Simulation summary

CaAu4In (Cmmm)
functional: r²SCAN
interband ε2 (3 eV): 6.1
interband ε2 (5 eV): 4.5

BaPdZn (P2₁3, no. 198)
functional: r²SCAN
mean Bader basin volume (Ba): 29.6 Å³
mean Bader basin volume (Pd): 29.3 Å³
mean Bader basin volume (Zn): 22.5 Å³

VW₈Mo₄ (R3̄m, no. 166)
functional: r²SCAN
elastic constant (C11): 479 GPa
elastic constant (C12): 199 GPa
elastic constant (C13): 211 GPa
elastic constant (C33): 467 GPa
elastic constant (C44): 155 GPa
elastic constant (C14): -19.8 GPa

ZnZrF6 (Fm-3m)
functional: r²SCAN
elastic constant (C11): 193 GPa
elastic constant (C12): 39.2 GPa
elastic constant (C44): 17.6 GPa

Cs₂(NO₂)(NO₃) (Ima2, no. 46)
functional: r²SCAN
nearest neighbours (N–O): 1.25 Å
nearest neighbours (Cs–O): 3.07 Å

LaPd₄Ga₂Al (R3̄m, no. 166)
functional: r²SCAN
unscreened plasma energy of free electrons: 5.33 eV
least unscreened plasma energy over polarisations: 3.77 eV
lowest plasmon: 12.25 eV
plasmonic quality −ε1/ε2 at 633 nm: 1.1
sunlight absorbed by an opaque piece: 32 %
daylight through a 10 nm film: 45 %

Ta₂FeCoRh₂Zn₂ (P4̄m2, no. 115)
functional: r²SCAN
magnetisation: 0.025 T
spin polarisation at Fermi level: 4 %

Y₂MgCu₂ (C2/c, no. 15)
functional: r²SCAN
mean Bader charge (Y): 1.44 e
mean Bader charge (Mg): 1.05 e
mean Bader charge (Cu): -1.96 e

TaIr₅Al₄ (P4/mmm, no. 123)
functional: r²SCAN
shear modulus: 148 GPa
Young's modulus: 373 GPa
Poisson ratio: 0.26
density: 15 g/cm³
hydrostatic bulk modulus: 263 GPa
universal anisotropy index: 0.04

TlPaBr₆ (R3̄, no. 148)
functional: r2SCAN+rVV10
electron density of states mass: 39 m_e
effective density of conduction states at 300 K: 6e+21 per cm³
distance to the next conduction band: 0.19 eV
hole mass: 2.7 m_e
hole density of states mass: 4.8 m_e
effective density of valence states at 300 K: 2.7e+20 per cm³

Cs₃Ag₂PuBr₉ (P3̄m1, no. 164)
functional: r2SCAN+U
volume: 35.5 Å³/atom

La₃Ir₂Pd₂Ge₄ (Immm, no. 71)
functional: r²SCAN
mean interband ε2 from 800 to 2500 nm: 26

TlTe₂O₆ (Fd3̄m, no. 227)
functional: r²SCAN
computed band gap with spin-orbit coupling: 0.00 eV

Au₂RhIn (P4/mmm, no. 123)
functional: r²SCAN
volume: 17.0 Å³/atom

Ti2AsTe6 (C2/m)
functional: r2SCAN+rVV10
volume: 28.7 Å³/atom

ScPSe₃S (P1̄, no. 2)
functional: r2SCAN+rVV10 shifted to the HSE06 gap
refractive index at 589 nm (at 41° from c): 2.71
refractive index at 589 nm (at 38° from b): 2.88
refractive index at 589 nm (at 5° from a): 3.09